r²SCAN predicts that a neutral Cs vacancy in CsRbK2Cl4 in P2/m (32-atom cell, from the pure elements) has a formation energy of 5.67 eV.